tetragonal Ta3Ga2 in P4/mbm, #127
functional: DFT-PBE
density of states within about 0.4 eV of the Fermi energy: 0.358 states/eV per atom

δ′-niobium(III) nitride (10-10) surface in P63/mmc, #194, thickness t = 5.2 Å
functional: DFT-PBEsol
remark: doubtful: it includes the strain energy of another functional's geometry
surface energy per unit area: 2.53 J m⁻²